First-principles data

Na3AlCr2S6 (space group C2/m, no. 12) | r²SCAN shifted to the HSE06 gap | threshold energy for direct absorption of 1 per micrometer 2.83 eV | calculated onset energy in excess of the band gap Eg 0.24 eV | threshold energy for direct absorption of 10 per micrometer 3.07 eV | absorption coefficient at 589 nm from direct transitions 0.00 per μm | η_max of an ideal 0.5 μm thick solar cell (direct transitions only) 5.9 %